DFT results

r2SCAN+rVV10 gives Ba$_2$PBr (#166) an atomic volume of 37 A^3/atom. r2SCAN+rVV10 gives Sr$_2$BiI (#166) an atomic volume of 40 A^3/atom.